Computed values

Calculations on beta-Ga2O3 (space group C2/m) with r2SCAN yield a band gap's slope at 300 K (by thermal expansion) of -0.20 meV/K, a band gap's zero point shift (by thermal expansion) of -74 meV and a band gap's shift at 300 K (by thermal expansion) of -105 meV.
Calculations on tetragonal FeGa₃ (space group #136) with r2SCAN yield a band gap's slope at 300 K of -0.34 meV/K, a band gap's zero point shift of -67 meV, a band gap's shift at 300 K of -134 meV, a band gap's change from 0 to 300 K of -67 meV and a mean electronic permittivity of 22.20.
Calculations on TeO3 (space group R-3c) with r2SCAN yield a band gap's slope at 300 K (by vibrations at a fixed lattice) of -0.58 meV/K, a band gap's zero point shift (by vibrations at a fixed lattice) of -405 meV and a band gap's shift at 300 K (by vibrations at a fixed lattice) of -497 meV.
Calculations on CdGeP₂ chalcopyrite with r2SCAN yield a band gap's slope at 300 K of -0.34 meV/K, a band gap's zero point shift of -79 meV, a band gap's shift at 300 K of -139 meV, a band gap's change from 0 to 300 K of -60 meV and a mean electronic permittivity of 10.80. In experiments on it, the electronic permittivity is 9.85 (chalcopyrite).
With r2SCAN, we obtain for Ca2CdAs2 (space group Cmc21) a band gap's slope at 300 K (by vibrations at a fixed lattice) of -0.29 meV/K, a band gap's zero point shift (by vibrations at a fixed lattice) of -56 meV and a band gap's shift at 300 K (by vibrations at a fixed lattice) of -119 meV.
With r2SCAN, we obtain for BeSnP2 (space group I-42d) a band gap's slope at 300 K (by vibrations at a fixed lattice) of -0.28 meV/K, a band gap's zero point shift (by vibrations at a fixed lattice) of -78 meV and a band gap's shift at 300 K (by vibrations at a fixed lattice) of -129 meV.
With r2SCAN, we obtain for Sc2GeTe4 (space group C2/m) a band gap's slope at 300 K (by vibrations at a fixed lattice) of -0.09 meV/K, a band gap's zero point shift (by vibrations at a fixed lattice) of -38 meV and a band gap's shift at 300 K (by vibrations at a fixed lattice) of -54 meV.
With r2SCAN, we obtain for orthorhombic MgZnO₂ (space group #33) a band gap's slope at 300 K (by vibrations at a fixed lattice) of -0.53 meV/K, a band gap's zero point shift (by vibrations at a fixed lattice) of -364 meV and a band gap's shift at 300 K (by vibrations at a fixed lattice) of -451 meV.